First-principles data

According to HSE06, the (1 0 0) surface plane of Mg$_{4}$NiO$_{5}$ (C2/m, no. 12) (thickness t = 12.8 Å) has a net spin moment of 0.2 μB per atom.
At the HSE12s level, Sn$_{2}$TmZn (P4/nmm, no. 129) shows a net spin moment of 0.3 μB per atom.
According to PBEsol, the (10-10) surface plane of AsCrPd (P-62m, no. 189) (thickness t = 11.2 Å) has a net spin moment of 1.0 μB per atom.
At the PBEsol level, a slab cut parallel to the (010) plane of Fe$_{2}$Si$_{4}$Zr$_{3}$ (≈8-Å-thick layer with the outermost Fe substituted by Co, indices in the ordered crystal's lattice basis) shows a net spin moment of 0.1 μB per atom.
At the r2SCAN level, the (11-20) surface of Fe (P6/mmm) (9.5 Å film) shows a net spin moment of 2.8 μB per atom.
At the LDA+SOC level, a slab cut parallel to the (100) plane of LaMg$_{2}$Zn$_{2}$ (≈9-Å-thick layer with the outermost La substituted by Ce, indices in the ordered crystal's lattice basis) shows a net spin moment of 0.1 μB per atom.
According to PBEsol+SOC, the (1 0 1) surface plane of Co$_{3}$Si (I4/mcm, no. 140) (thickness t = 4.0 Å) has a net spin moment of 1.0 μB per atom.
According to PBEsol+SOC, the (1 1 0) surface plane of MnRuSnTi (F-43m, no. 216) (thickness t = 4.3 Å) (remark: doubtful) has a net spin moment of 0.7 μB per atom.